Calculated properties

Within r2SCAN+U, RaFeF6 (space group C2/m) is found to have a number of electrons in occupied 3d states per Fe atom of 5.4, a centre of gravity of the occupied Fe 3d states with respect to the top of the valence band of -5.94 eV, a number of electrons in occupied 2p states per F atom of 5.6 and a centre of gravity of the occupied F 2p states with respect to the top of the valence band of -2.66 eV.

Ni2SnP (space group Pnma) was studied in r²SCAN, where its number of electrons in occupied 3p states per P atom equals 3.7 and its barycentre of the filled part of the P 3p band referenced to the Fermi energy equals -4.85 eV.

WSe6AtCl6 (space group P-1) was studied in r2SCAN+rVV10, where its number of electrons in occupied 5d states per W atom equals 4.2, its number of electrons in occupied 4p states per Se atom equals 4.0, its centre of gravity of the occupied Se 4p states with respect to the top of the valence band equals -3.62 eV, its number of electrons in occupied 6p states per At atom equals 4.8, its centre of gravity of the occupied At 6p states with respect to the top of the valence band equals -2.20 eV and its number of electrons in occupied 3p states per Cl atom equals 5.3.

Within r²SCAN, MgIn6Sn (space group P4/mmm) is found to have a number of electrons in occupied 5p states per Sn atom of 2.2 and a barycentre of the filled part of the Sn 5p band referenced to the Fermi energy of -3.20 eV.

Within r²SCAN, MgZr3C (space group Cmcm) is found to have a number of electrons in occupied 4d states per Zr atom of 3.1, a barycentre of the filled part of the Zr 4d band referenced to the Fermi energy of -1.63 eV, a number of electrons in occupied 2p states per C atom of 3.3 and a barycentre of the filled part of the C 2p band referenced to the Fermi energy of -3.11 eV.

Sc3ZrSn2C2 (space group P3m1) was studied in r²SCAN, where its number of electrons in occupied 3d states per Sc atom equals 1.7, its number of electrons in occupied 4d states per Zr atom equals 2.9, its number of electrons in occupied 5s states per Sn atom equals 1.5, its barycentre of the filled part of the Sn 5s band referenced to the Fermi energy equals -7.20 eV, its number of electrons in occupied 5p states per Sn atom equals 2.9 and its barycentre of the filled part of the Sn 5p band referenced to the Fermi energy equals -2.50 eV.

SrAg2SiSe4 (space group I222) was studied in r2SCAN+rVV10, where its number of electrons in occupied 4d states per Ag atom equals 9.8, its centre of gravity of the occupied Ag 4d states with respect to the top of the valence band equals -4.66 eV, its number of electrons in occupied 3p states per Si atom equals 2.3, its number of electrons in occupied 4p states per Se atom equals 4.8 and its centre of gravity of the occupied Se 4p states with respect to the top of the valence band equals -3.94 eV.

CaCu2F9 (space group P321) was studied in r²SCAN, where its number of electrons in occupied 3d states per Cu atom equals 8.6, its centre of gravity of the occupied Cu 3d states with respect to the top of the valence band equals -3.58 eV, its number of electrons in occupied 2p states per F atom equals 5.6 and its centre of gravity of the occupied F 2p states with respect to the top of the valence band equals -1.90 eV.

Within r²SCAN, Cs2HAsO4·2H2O (space group P2_1/c) is found to have a number of electrons in occupied 4p states per As atom of 1.2, a centre of gravity of the occupied As 4p states with respect to the top of the valence band of -3.88 eV, a number of electrons in occupied 2p states per O atom of 5.0 and a centre of gravity of the occupied O 2p states with respect to the top of the valence band of -2.14 eV.

Within r2SCAN+rVV10, Ac4CoBr5 (space group Immm) is found to have a number of electrons in occupied 3d states per Co atom of 7.8, a barycentre of the filled part of the Co 3d band referenced to the Fermi energy of -1.77 eV, a number of electrons in occupied 6d states per Ac atom of 1.9, a barycentre of the filled part of the Ac 6d band referenced to the Fermi energy of -2.59 eV, a number of electrons in occupied 5f states per Ac atom of 0.3 and a barycentre of the filled part of the Ac 5f band referenced to the Fermi energy of -3.25 eV.

Ba2Rh (space group P-3m1) was studied in r2SCAN+rVV10, where its number of electrons in occupied 5p states per Ba atom equals 6.0, its barycentre of the filled part of the Ba 5p band referenced to the Fermi energy equals -13.62 eV, its number of electrons in occupied 4d states per Rh atom equals 9.1 and its barycentre of the filled part of the Rh 4d band referenced to the Fermi energy equals -1.42 eV.

Y2NiAuC (space group P4/mmm) was studied in r²SCAN, where its number of electrons in occupied 2p states per C atom equals 3.5 and its barycentre of the filled part of the C 2p band referenced to the Fermi energy equals -3.50 eV.